Simulation summary

Q: What does LDA give for α-Bi2O2(SeO3) (Aem2)?
A: The formation enthalpy is -1.38 eV per atom.
Experiment gives it a formation enthalpy of -959.49 kJ/mol (298.15 K, solution reaction calorimetry).

Task: estimate the r²SCAN0 result for Pb4(BO3)2(SO4) (P21/c).
Answer: formation enthalpy -1.80 eV per atom